Simulation summary

GGA-PBEsol run on asymmetric 22.6° grain boundary (13 -11 3)/(7 13 -9) (Σ13) in fluorite NiSi2 (remark: not checked against measurements) finished: grain boundary energy = 0.97 J/m²
RPBE run on Σ27 (552)[1-10] symmetric tilt grain boundary in bcc Nb (remark: the same calculation in r2SCAN missed its lab check) finished: grain boundary energy = 1.170 J/m²
RPBE run on Σ9(5 5 11)/(1 1 13)[1-10] asymmetric tilt grain boundary of fcc iridium (remark: the same calculation in r2SCAN missed its lab check) finished: grain boundary energy = 1.305 J/m²
RPBE run on the (11-23)[1-100] symmetric tilt grain boundary in hcp Re (remark: the same calculation in r2SCAN missed its lab check) finished: grain boundary energy = 1.427 J/m²
r²SCAN run on Σ25 (430)[001] symmetric tilt grain boundary in fcc Al (remark: this method missed its lab check) finished: grain boundary energy = 0.522 J/m², excess volume per area = 0.31 Å
GGA-PBEsol run on Σ3 (11-1)/(-1-15) asymmetric tilt grain boundary about [1-10] in IrAl (CsCl structure) (remark: not checked against measurements) finished: grain boundary energy = 0.829 J/m²
r²SCAN run on the Σ21 (111) twist grain boundary in fcc Au (remark: this method missed its lab check) finished: grain boundary energy = 0.155 J/m², excess volume per area = 0.19 Å
GGA-PBEsol run on Σ51 (551)[1-10] symmetric tilt grain boundary in CsCl-type NiAl (remark: not checked against measurements; may depend on the cell's size) finished: grain boundary energy = 1.222 J/m²